1. Sr$_2$C$_3$ in Fdd2: DFT-r2SCAN electron effective mass m* 1.40 m0
2. HgGa$_2$Br$_6$ in C2/c: r²SCAN+rVV10 avg. Bader vol. (Hg) 35.4 Å^3, avg. Bader vol. (Ga) 13.1 Å^3, avg. Bader vol. (Br) 38.3 Å^3
3. SrAg2PuCl8 in P-1: r²SCAN+U electric field gradient V$_{zz}$ at Ag -5.52 ×10²¹ V/m², asymmetry parameter η of the Ag EFG tensor 0.70, electric field gradient V$_{zz}$ at Sr -6.12 ×10²¹ V/m², asymmetry parameter η of the Sr EFG tensor 0.90, Sr quadrupolar coupling constant C$_Q$ (absolute value) 45.1 MHz, highest nuclear quadrupole resonance frequency of strontium 7.00 MHz
4. Ni2CuSb in I4/mmm: DFT-r2SCAN λ$_{dip}$ (reflectance) 640 nm, reflectivity at the bottom of the spectral dip 26 %
5. ZnMn$_3$Cr$_8$S$_{16}$ in R3m: DFT-r2SCAN mean Bader charge on zinc atoms 0.98 e, mean Bader charge on manganese atoms 1.24 e, mean Bader charge on chromium atoms 1.43 e, mean Bader charge on sulfur atoms -1.01 e
6. Ca$_2$NpTaN$_5$ in Cmc2$_1$: DFT-r2SCAN ΔE$_{hull}$ 58 meV atom⁻¹, energy of cohesion 5.85 eV per atom, ρ 7.24 g/cc, ΔE$_f$ with SOC -1.388 eV per atom
7. AuSn$_2$Sb$_2$ in Pbam: r²SCAN+rVV10 electric field gradient V$_{zz}$ at Sn -8.49 ×10²¹ V/m², asymmetry parameter η of the Sn EFG tensor 0.34, electric field gradient V$_{zz}$ at Sb -7.29 ×10²¹ V/m², asymmetry parameter η of the Sb EFG tensor 0.18, Sb quadrupolar coupling constant C$_Q$ (absolute value) 95.7 MHz, highest nuclear quadrupole resonance frequency of antimony 28.5 MHz
8. Y$_2$Ag$_2$In in P4/mbm: DFT-r2SCAN electronic DOS at the Fermi energy 0.78 per eV per atom
9. RuTa$_4$S$_8$ in P6$_3$/mmc: DFT-r2SCAN PDOS(E$_F$) of ruthenium 4d orbitals per eV per atom of Ru 0.38, PDOS(E$_F$) of tantalum 5d orbitals per eV per atom of Ta 0.37, PDOS(E$_F$) of sulfur 3p orbitals per eV per atom of S 0.071
10. C$_5$H$_{12}$GaN in P2$_1$/c: r²SCAN+rVV10 N 2p orbital occupancy per atom 3.8, barycentre of the filled part of the N 2p band referenced to the valence band edge E$_v$ -3.77 eV, H 1s orbital occupancy per atom 0.8, barycentre of the filled part of the H 1s band referenced to the valence band edge E$_v$ -4.24 eV, Ga 4s orbital occupancy per atom 0.9, barycentre of the filled part of the Ga 4s band referenced to the valence band edge E$_v$ -5.47 eV
11. Rb$_3$Bi$_2$NpSe$_6$ in C2/m: r²SCAN+rVV10 shifted to the HSE06 gap computed excess of the optical onset over the energy gap 0.48 eV, photon energy at which the direct absorption coefficient reaches 10 μm⁻¹ 3.68 eV, direct optical absorption coefficient α at λ = 589 nm 0.00 per μm, ideal solar cell efficiency for a 0.5 μm thick absorber with direct absorption only 9.9 %
12. FePtAu2 in P4mm: DFT-r2SCAN DOS at the Fermi level (SOC included) 0.54 per eV per atom
13. NiRhPtGe in Fmmm: DFT-r2SCAN ΔH$_f$ -0.33 eV per atom
14. TiW in Cmmm: DFT-r2SCAN saturation magnetization 0.11 T, spin polarization at the Fermi level 16 %
15. W$_2$C in Pbcn: DFT-r2SCAN plasma energy ħω_p 4.91 eV, Fermi-surface rms average of v$_F$ 4.99 ×10⁵ m/s, ρ·λ 11.0 ×10⁻¹⁶ Ω m², min. plasma freq. 4.25 eV, maximum Drude plasma frequency 5.24 eV, resistivity–mean free path product along the best axis 9.72 ×10⁻¹⁶ Ω m²
16. LiAg(BF$_4$)$_2$ in P$\bar{3}$m1: DFT-r2SCAN ΔH$_f$ -2.85 eV per atom